Crystal & Functional & Reaction energy ΔE on oxide [eV] \\
\hline
BMe2(SC(C)(C)C), 150 °C & B3LYP-D3(BJ) & -0.66 \\
GeH(NMe2)3, 120 °C & B3LYP-D3(BJ) & -0.52 \\